Calculations on the P_Si–H complex near the Si(001)/HfO₂ interface (depth 0.4 Å in the Si, upper (001) face against HfO₂, interface 1) with r²SCAN (remark: one site in one model; includes a wider rearrangement of the stack; not checked against measurements) yield a BE vs. interstitial H at depth 7.9 Å in Si (EF at Si midgap, positive = bound) of 1.32 eV and a binding energy EB in the n-type limit (EF at the Si CBM, reference: H interstitial 7.9 Å into the Si, positive means bound) of 2.17 eV.